First-principles data

LDA run on PtSeTe, isolated sheet finished: mean density of states in a window of roughly ±0.2 eV centred on EF = 0.307 states/eV per atom
LDA run on AlBNP [P3m1] finished: softest optical mode frequency at q = 0 (negative if unstable) = 180.0 cm⁻¹